DFT results

Within r2SCAN, MgCdP4 in F222 is found to have a net moment of 0.00 μB per atom.
Within r2SCAN, La4Ti2W7O27 in P321, no. 150 is found to have a net moment of 0.00 μB per atom.
Within HSE06, Be2SiS4 in I-42m, no. 121 is found to have an energy of formation of -0.95 eV per atom.
CuBS2 in Pna21 was studied in r²SCAN+rVV10, where its net moment equals 0.00 μB per atom.
NaCu2SiS2F3 in P-4 was studied in HSE06, where its calculated least direct gap equals 2.49 eV, its density equals 2.75 g/cm³ and its energy above competing phases equals 89 meV/atom.
BaCdZnAs2 in Pnma, no. 62 was studied in HSE06+D3, where its volume equals 23.9 Å³ per atom.
Within r²SCAN, for the best-conducting or the mean polarisation, Li3CuS8 in C2/m is found to have an energy of the lowest plasmon for the best-conducting or the mean polarisation of 2.97 eV.
Within r²SCAN+U, Bi2FeGaO6 in Pc is found to have a volume of 12.3 Å³ per atom.
Within r2SCAN, MgAl in Pmma, no. 51 is found to have a bulk modulus of 60 GPa.
Within strained cells' levels (r²SCAN, without spin-orbit coupling), Na2ZnPbSn4 in Cc, no. 9 (temperature: 600, bands: hse06, carriers: holes, doping: 19) is found to have a holes' deformation potential of 2.7 eV.
BaY4Ge3Si2O17 in P2_1/m, no. 11 was studied in HSE06, where its net moment equals 0.00 μB per atom.
Cd2Sn3O8 in C2/m, no. 12 was studied in HSE06, where its calculated band gap equals 2.91 eV.